zinc sulfide (ZnS) [P3m1], +1% biaxial strain in the (10-10) plane
functional: DD-r2SCANH
theoretical Eg (direct): 3.793 eV
measured: unstrained ZnS (sphalerite, F-43m): band gap = 3.6 eV

InGa3AlAs5 [Imm2]
functional: GGA-PBEsol
polycrystalline P-wave velocity: 4.806 km s⁻¹
shear sound speed (polycrystalline): 2.735 km s⁻¹
Debye temperature from elastic wave velocities: 314.9 K

OsGa3 [P4_2/mnm], -1.2% biaxial strain in the (001) plane
functional: r²SCAN
a-axis lattice constant: 6.406 angstrom
lattice parameter c: 6.872 angstrom
mass per unit volume: 9.409 g/cm3
avg. NN distance rNN: 2.438 angstrom
shortest Os–neighbor distance in the first coordination shell: 2.404 angstrom
longest Os bond length in the first coordination shell: 2.918 angstrom

BaSnAs [P2_1/m]
functional: r²SCAN
V/N: 32.8 Å^3/atom

MnWV4 [I-4m2]
functional: HSE
theoretical Eg: 0.00 eV

K2CdSiS4 [I-42m]
functional: HSE
V/N: 24.7 Å^3/atom

MgTaPt2 [P4/mmm]
functional: PET-MAD-S 1.6 (machine-learned potential)
formation energy from the elements: -0.79 eV atom⁻¹

NbWPt2 [Pmmm]
functional: GGA-PBEsol
Hill-averaged Poisson ratio: 0.286
polycrystalline P-wave velocity: 5.187 km s⁻¹
shear sound speed (polycrystalline): 2.842 km s⁻¹
Debye temperature from elastic wave velocities: 378.8 K